{"compound": "β-silicon nitride", "system": "Al-on-Si substitution adjacent to an interstitial H atom, charge -1, spin 1/2, about Cs symmetry, nucleus: N with 3 Si at 1.73 to 1.75 Å, 2.46 Å from the atom with the most spin", "method": "DD-PBE0 on HSE06 geometries", "remark": "this charge is never the stable one", "¹⁴N isotropic hyperfine coupling constant [MHz]": 4.53, "b(¹⁴N) in A∥ = a + 2b [MHz]": 2.55, "¹⁴N nuclear quadrupole coupling constant [MHz]": -2.33, "net spin within the atom's Voronoi cell [electrons]": 0.041}